Computed values

## GaEt3 adsorbed on bare Rh(111), molecularly adsorbed at 1.01 per nm²
r2SCAN+rVV10 results
remark: at best metastable, as a reacted form is lower in r2SCAN+rVV10
d_min(H_ads-Rh_surf): 2.04 angstrom
largest change in C–H bond distance upon adsorption: 0.032 angstrom
largest Δd(C-C) on adsorption: -0.010 angstrom